First-principles data

cubic yttrium sesquioxide, yttrium-site gold (AuY) (site 1 of 2), 1/16 substitution by DSH => computed ε(lowest unoccupied) − ε(highest occupied) 4.151 eV, total magnetization of the cell 2 Bohr magnetons, largest local spin magnetic moment μ_spin 0.933 Bohr magnetons
alpha-BiClO3Se, selenium-site tellurium (TeSe), 1/4 substitution by HSE06 hybrid DFT => computed largest energy gap near the Fermi level 4.553 eV, computed ε(lowest unoccupied) − ε(highest occupied) 4.553 eV
lanthanum chromium fluoride (LaCrF6) [Fm-3m] by PBEsol+U => volume per atom 18.8 Å^3/atom
In-Ga-Bi compound In6Ga2Bi [C2/m], (110) facet, t_film = 8.5 Å by r2SCAN meta-GGA => electronic DOS in a window of about ±0.2 eV centered on the Fermi energy 0.378 states/eV per atom
Pt4CoZn3 [Fmmm] by r2SCAN meta-GGA => cell length a 5.639 Å, b-axis lattice constant 5.642 Å, c 14.12 Å, density ρ 15.31 g/cm^3, mean nearest-neighbour (NN) spacing 2.656 Å, average distance between Co and its 12 nearest neighbours 2.708 Å
silver copper oxide (AgCuO2) [P2_1/c], (001) facet, t_film = 9.6 Å by r2SCAN meta-GGA => computed bandgap energy 0.00 eV
CIn5N3P [Cm] by GGA-PBEsol => mean nearest-neighbour (NN) spacing 2.257 Å, cell length a 10.86 Å, b-axis lattice constant 4.607 Å, c 7.512 Å, lattice parameter β (conventional cell) 126.2 degrees, average distance between N and its 6 nearest neighbours 2.436 Å
platinum copper germanide (Pt2Cu5Ge) [Pbam] by GGA-PBEsol => electronic DOS in a window of about ±0.4 eV centered on the Fermi energy 0.329 states/eV per atom
Nb-Rh-Al compound NbRh2Al3 [P4/mmm], (110) facet, t_film = 6.2 Å by MS-PBEl => vacuum work function 4.41 eV
Hf-Pt-Ga compound Hf4PtGa3 [Pmm2], neutral gallium-site vacancy (VGa) (site 3 of 3), 32-atom supercell by r²SCAN+SOC => electronic DOS in a window of about ±0.4 eV centered on the Fermi energy 0.579 states/eV per atom
yttrium oxide (Y4O) [Pm-3m], neutral yttrium-site vacancy (VY) (14-fold site), 35-atom supercell by TM => electronic DOS in a window of about ±0.4 eV centered on the Fermi energy 1.166 states/eV per atom
BaZn2Al [R-3m], neutral Zn-on-Al antisite, 32-atom cell, from the pure elements by N12 (remark: doubtful: it includes the strain energy of another functional's geometry) => E_form 0.00 eV
LaAuZn2Ge [I4mm] by PET-OMat-S (machine-learned potential) => second-order elastic constant C44 43.28 GPa, ν_VRH 0.316, polycrystalline P-wave velocity 3.779 km s⁻¹, transverse elastic wave velocity in the polycrystal 1.959 km s⁻¹, Debye temperature (elastic) 238.2 K
AgBiF4 [P4/mmm], (101) surface, 13.0 Å film by vdW-DF3-opt2 => conduction band minimum below the vacuum level 4.50 eV
lead cadmium tin telluride (Pb2CdSnTe4) [R3m], (11-20) facet, t_film = 11.2 Å by vdW-DF-cx (remark: doubtful: it includes the strain energy of another functional's geometry) => surface formation energy 0.50 J m-2
hafnium selenide (HfSe) [I4_1md], (100) facet, t_film = 10.6 Å by GGA-PBEsol => surface formation energy 1.55 J m-2
Pd-Cu-In compound Pd3Cu3In2 [Pmmm], indium-site lead (PbIn), 1/8 substitution by BEEF-vdW => substitution energy 1.02 eV
Lu-In compound Lu3In5 [Cmmm] by GGA-PBEsol => electronic DOS in a window of about ±0.4 eV centered on the Fermi energy 0.519 states/eV per atom
manganese nickel gold nitride (Mn4NiAuN2) [P-6m2], (11-20) facet, t_film = 7.0 Å by GGA-PBEsol => electronic DOS in a window of about ±0.2 eV centered on the Fermi energy 0.823 states/eV per atom, near-E_F spin polarization -25.32 %, largest local spin magnetic moment μ_spin 2.730 Bohr magnetons
silver zirconium chloride (Ag2ZrCl6) [R-3], (0001) facet, t_film = 17.5 Å by r2SCAN meta-GGA => conduction band minimum below the vacuum level 4.41 eV
Dy-Ag-Cu-Au compound DyAgCu3Au [Cm] by r2SCAN meta-GGA => volume per atom 16.1 Å^3/atom
calcium manganese bromide (Ca2MnBr6), neutral calcium-site vacancy (VCa) in a sheet, 27-atom supercell, referenced to the pure elements by r2SCAN meta-GGA => E_form 7.54 eV
VO [P4/nmm], (100) surface, 7.0 Å film by r2SCAN meta-GGA => surface formation energy 1.25 J m-2
F2O6P2Zr [P-3m1], nanosheet, thickness of 2 layers by r²SCAN-L => conduction band minimum below the vacuum level 3.47 eV